Computed values

PBEsol on r2SCAN+rVV10 geometries run on a free-standing (100) film of 8 cation layers cut from tetragonal (P42/nmc) Hf0.5Zr0.5O2, indexed on a 3.6 × 3.6 × 5.2 Å cell, Hf and Zr in alternate planes, 1×2 cell, bare (remark: not checked against measurements; it may have no barrier to the lower form; only metastable) finished: surface energy (mean of both faces) = 1.50 J/m2, energy with respect to the bulk monoclinic (P21/c) phase = 540.4 meV per cation, absolute electrostatic potential energy difference between the vacuum regions on either side of the slab = 0.35 eV